P-3m1 Ta2C(01-11) on Pmn21 TaIrTe4(001) | r2SCAN+rVV10 | work of separation W$_{sep}$ 1.13 J/m² | shortest film–substrate distance 2.79 angstrom | contact potential difference Φ(Ta$_2$C) − Φ(TaIrTe$_4$) -0.01 eV
Fm-3m LaS(100) on P4/nmm LaSF(001) | r2SCAN+rVV10 | shortest film–substrate distance 2.86 angstrom | interface dipole Δ -2.37 eV